Calculated properties

According to r2SCAN+D3(BJ)-ATM, the (010) CdMgSeTe surface (space group Cc, monoclinic) (8.8 Å film) has a surface formation energy of 0.4 J m-2.